Computed values

DFT (r2SCAN) gives a (01-1)-oriented triclinic Mn4Al11 surface a surface energy σ of 1.51 J/m2.
r2SCAN+rVV10 gives a (01-12)-oriented Si3Te2S surface in P-3m1, #164 (remark: perhaps lowered by a distortion) a surface energy σ of 0.32 J/m2.
r2SCAN+rVV10 predicts that a (110)-oriented TlBi2F7 surface in P21/c, #14 (remark: perhaps lowered by a distortion) has a surface energy σ of 0.34 J/m2.
r2SCAN+rVV10 gives a (31-1)-oriented C15H8O2NF3 surface in Cc, #9 a surface energy σ of 0.15 J/m2.
DFT (r2SCAN) predicts that the (20-1) surface of SiO2 in C2/m (remark: may be polar) has a surface energy σ of 1.77 J/m2. Measurements on SiO2 (phase not stated) find a mean surface energy of 0.287 J/m².
DFT (r2SCAN) predicts that the (01-12) surface of Ti8C3N2 in R-3m has a surface energy σ of 2.00 J/m2.
DFT (r2SCAN) gives a (011)-oriented Ta3AlC surface in Cmcm, #63 a surface energy σ of 2.77 J/m2.
r2SCAN+rVV10 predicts that a (113)-oriented ordered Mg0.5Cd0.5Se surface in P-4m2, #115 has a surface energy σ of 0.69 J/m2.
r2SCAN+U predicts that the (001) surface of MnFe2O4 in Imma has a surface energy σ of 1.03 J/m2.
r2SCAN+rVV10 gives a (20-1)-oriented surface of Bi14O20(SO4) in Cm, #8 a surface energy σ of 0.51 J/m2.
DFT (r2SCAN) predicts that the (100) surface of Ti3Mo3B4 in Amm2 has a surface energy σ of 3.50 J/m2.
r2SCAN+rVV10 gives a (130)-oriented Ho4AlSe2 surface in Cmcm, #63 a surface energy σ of 0.98 J/m2.